Q: What does r2SCAN on HSE06 geometries give for a Ca-for-Ga substitution next to an As-for-N substitution in gallium nitride (charge 0, spin 1/2, about C3v symmetry, nucleus: Ga with 3 N at 1.91 to 1.95 Å and 1 As at 2.28 Å, 2.28 Å from the atom with the most spin, mean of 3 alike)?
A: The CQ(⁶⁹Ga) is 18.3 MHz and the net spin within the atom's Voronoi cell is 0.007 electrons.

Task: estimate the PBEsol on HSE06 geometries result for a N-for-O substitution next to a Mg-for-Ga substitution in beta-gallium oxide (space group C2/m, #12) (charge +3, spin 1/2, on the O site with 3 Ga at a mean 1.91 Å and the Ga site with 6 O at a mean 2.00 Å, about C1 symmetry, nucleus: Ga with 4 O at 1.79 to 2.03 Å, 2.76 Å from the atom with the most spin).
Answer: CQ(⁶⁹Ga) 59.1 MHz and net spin within the atom's Voronoi cell 0.011 electrons